Calculated properties

O_i close to the Si(001)–HfSiO₄ boundary, 0.5 Å into the Si from interface 2, the lower (001) face of Si against HfSiO4, bonded to 3 Si at charge +2, bonded to 2 Si at charge -2, Fermi level at the VBM of Si, against O2 molecules by HISS (remark: one site in one model; its rebonding leaves an atom further out short of a bond; not checked against measurements) => formation energy of the -1 charge state 0.12 eV, formation energy of the -2 charge state 1.36 eV
Al- and H-doped o-ZrO₂ (Pca2₁), Al on 3.12% of cation sites and H on 1.56% of anion sites, zero pressure, one Zr₃₁AlO₆₃H SQS by GGA-PBEsol (remark: not checked against measurements) => a-axis lattice constant 5.254 angstrom, b-axis lattice constant 5.038 angstrom, unit-cell parameter c 5.053 angstrom
rock salt AlN with Li on 4.17% of the cation sites and P on 4.17% of the cation sites, stress-free, one quasi-random Al44Li2P2N48 cell by r²SCAN+rVV10 (remark: not checked against measurements) => a-axis lattice constant 4.031 angstrom
α-Al₂O₃(0001) carrying 5.1 terminal OH/nm² and 5.1 bridging OH/nm², reaction O-H* + ZrCp(NMe2)3 → O-Zr(C5H5)(NMe2)2* + HNMe2 (first ligand exchange), slab model with a 1.37 nm² lateral cell by r²SCAN+rVV10 (remark: other bonds change too) => d_Zr-O (new bond, final state) 1.93 angstrom
an extra Ti atom in fluorosilicate glass (SiOF) with 7% F, charge +3, mean over cells' lowest sites by r²SCAN (remark: the glass is a bond-switching model) => QB(Ti) 2.06 e, net magnetic moment (spin) 1 Bohr magnetons
amorphous Ga-Zn-O with Ga:Zn = 5:1, O atom (bonded to 3 Ga; 2.77 Å from the defect) at interstitial H (charge -1; as H on metal; nearest metals Ga at 1.6 Å, Zn at 1.9 Å, Ga at 3.0 Å, Ga at 3.2 Å and Ga at 3.2 Å) by LAK on r²SCAN geometries (remark: such values missed their lab check; a learned potential made the glass; usually not the lowest form at this charge) => ¹⁷O quadrupole coupling constant (C_Q) 4.19 MHz
monoclinic HfO₂ (#14), La at the Hf position paired with Zr at the Hf position, net magnetization 1 μB (q = 0), 0 μB (q = -1) by DD-r²SCAN => transition level ε(−/0) measured from the VBM 1.20 eV, transition level ε(−/0) measured down from the CBM 5.38 eV
hydroxylated (101) face of α-cristobalite SiO₂ with 4.9 OH nm⁻² present as single silanols, band of the symmetric C-H stretch of CH3 bonded to O (3 modes per cell) at the reacting site before the step O-Hf(OMe)3* → O-HfH(OMe)2* + H2C=O (earlier: Hf(OMe)4 monomer binds at O-H and loses OMe as MeOH), computational cell 1.6 nm² in area by r²SCAN+rVV10 (remark: not checked against measurements) => infrared band strength per cell for out-of-plane polarisation 88 km/mol
Al_6 adsorbed on pristine rutile TiO₂(110), before reaction with the surface by r²SCAN+rVV10 (remark: this method missed its lab check; a much lower form counts as reacted only by a slightly stretched bond; rests on an intact structure that is metastable against reacting with the surface; depends on the slab's thickness; the flat form isn't level) => heaped or upright form energy, taken relative to the flat-lying form -1.87 eV
the reaction Ni(CH2CHCH2)(Cp)* → Ni(cyclo[CCHCHCHCH])(CH2CHCH2)* + H* on Ni/Si-terminated NiSi(111) precovered with 2.6 N(CH3)2 per nm², 1.16 nm² cell by harmonic transition-state theory on r²SCAN+rVV10//rev-vdW-DF2 (remark: the same calculation in rev-vdW-DF2 missed its lab check on clean surfaces' barriers; the layer rearranges into a higher form than its reference, and a lower one may exist; the barrier may be too high, as the path starts above the reactants' lowest state; may be too fast, as any rise to the separated fragments isn't counted) => log10(kf/s⁻¹) at 200 °C 2.5, log10(kf/s⁻¹) at 300 °C 4.2, log10(kf/s⁻¹) at 400 °C 5.5
fluorinated monoclinic HfO₂(-111) surface at a F coverage of 18.3 nm⁻², reaction Hf* + 4 F* + 4 SiCl4(g) → Hf vacancy + HfCl4(g) + 4 SiFCl3(g) at a top Hf atom (originally bonded to 6 F; already out on the surface, 6.3 Å from its lattice site), rebuilt surface geometry, in-plane cell area 1.31 nm² by RPBE//r²SCAN+rVV10 (remark: r2SCAN+rVV10 missed its lab check on which materials etch; the surface has many rebuilt forms, and lower ones may exist; the surface is metastable, as it has a lower form) => ΔE_overall per atom removed -0.05 eV
reaction Rh(CH2CHCHCH2)(Cp)* → Rh(cyclo[CCHCHCHCH])(CH2CHCHCH2)* + H* on Rh(211) precovered with 1.7 (Cp) per nm², slab area 1.78 × 10⁻¹⁴ cm² per cell by optB88-vdW//rev-vdW-DF2 (remark: the same calculation in rev-vdW-DF2 missed its lab check on clean surfaces' barriers; the layer rearranges into a higher form than its reference, and a lower one may exist; the search may have missed a lower arrangement of the layer) => activation energy (Ea) relative to the adsorbed reactant state 0.61 eV, apparent activation barrier, referenced to the gas-phase reactant -2.11 eV, transition-state energy relative to that on the clean surface, both referenced to the gas phase 1.07 eV
4H-SiC, Ti at the Si position paired with a H interstitial, 4H polytype, charge 0, spin 1/2, on the quasi-cubic site of Si, about Cs symmetry, nucleus: C with 3 Si at 1.83 to 1.85 Å and 1 Ti at 1.98 Å, 1.98 Å from the atom with the most spin, mean of 2 alike by DD-PBE0 on HSE06 geometries (remark: this charge is never the stable one) => isotropic HFCC for ¹³C -8.10 MHz, dipolar part of the ¹³C hyperfine interaction, (A∥ − A_iso)/2 -0.70 MHz, net unpaired spin inside the atomic Voronoi polyhedron 0.001 electrons
bare (10-10) surface of wurtzite ZnO, etch step *ZnCl + HCl(g) → *ZnCl-Cl + H (on 1 O), where Cl is shared with Zn (HCl splitting its H-Cl bond; once the site has reacted with 1 HCl), simulation box with 1.34 nm² in-plane area by HSE06-D3(BJ)//r²SCAN+rVV10 (remark: not checked against measurements) => product energy relative to the separated reactants -2.04 eV
interstitial hydrogen close to the interface between pseudomorphic Al₀.₂₅Ga₀.₇₅As and GaAs(001), 5.6 Å into the Al0.25Ga0.75As from interface 1, bonded to 1 As + 1 Ga at charge +1, bonded to 1 Al at charge -1 by HISS (remark: one site in one model; its depth differs with its charge; the same calculation in HSE06 missed its lab check) => effective Hubbard correlation energy U of the defect at charge 0 -1.00 eV
Ga replacing As near the interface between a HfO₂ overlayer and GaAs(110), GaAs side of interface 1 (upper (110) face, against HfO₂), 7.3 Å deep, coordinated by 4 Ga by HSE (remark: one site in one model; this method missed its lab check) => vertical charge transition level above the GaAs VBM (charge 0 → -1) 0.63 eV, ionic relaxation energy in charge state -1 after a vertical transition from charge state 0 0.25 eV, vertical charge transition level above the GaAs VBM (charge -1 → 0) 0.18 eV, ionic relaxation energy in charge state 0 after a vertical transition from charge state -1 0.19 eV, total mass-weighted displacement, 0/-1 3.7 amu^½ Å